Ti6GeSi2 in P-62m by TM => volume 15.7 Å³ per atom
CoCuAl2 in Imm2 by PET-OMat-S (machine-learned potential) => Voigt–Reuss–Hill shear modulus 43.69 GPa, VRH-averaged elastic modulus E 118.7 GPa, VRH Poisson's ratio 0.358, polycrystalline longitudinal sound velocity 5.817 km s⁻¹, speed of sound (shear waves, polycrystal) 2.734 km s⁻¹, ΘD (elastic) 394.4 K
Rb2AgNbO4 in I-42m, with the lattice vectors of Rb2KNbO4 by DFT-r2SCAN (remark: without LO-TO splitting) => ω_max(Γ) 782 cm⁻¹
Fe2NiB2 in P2/m by HSE03 => density of states within about 0.4 eV of the Fermi energy 0.363 states/eV per atom, spin polarization P close to the Fermi level -51.18 %, highest spin moment of any atom 3.013 μ_B
RbClF in I4/mmm by DFT (LDA) => orientationally averaged effective hole mass (harmonic average) 2.843 m0
Ni2Ga2Pb in P-3m1 by PET-OMat-S (machine-learned potential) => E_form -0.07 eV per atom
Pb6S5 in C2/m by DFT-PBEsol => E_form -0.43 eV per atom
SrAuAl3 in I4mm by DFT-PBEsol => resistivity ρ at 300 K 13.1 μΩ-cm
FePdNi in I4mm by PBEsol+SOC => magnetic moment 1.25 μB per atom
PtCd3 in P4/mmm by DFT-HSE06 => density of states within about 0.2 eV of the Fermi energy 0.264 states/eV per atom
ordered Ca3Al0.5Ga1.5As4 in P1 by DFT-PBEsol (remark: doubtful) => mean high-frequency relative permittivity 11.44, directionally averaged long-wavelength refractive index 3.382
ordered Hg0.2Zn0.8Te in I-4 by DFT-r2SCAN (remark: doubtful) => static dielectric constant 12.4
Ga4NAs2P in I-42m by DFT-PBEsol => volume 18.6 Å³ per atom
ordered TiS0.5Se0.5Te in P3m1 by r2SCAN+rVV10 => frequency of the lowest Γ-point optical mode (negative values denote imaginary frequencies) 23.30 cm⁻¹
TiW2NbC2 in Pm by TM => density of states within about 0.2 eV of the Fermi energy 0.365 states/eV per atom
Sc6CuP2 in P-62m by DFT-HSE06 => speed of sound (shear waves, polycrystal) 3.781 km s⁻¹, ΘD (elastic) 465.7 K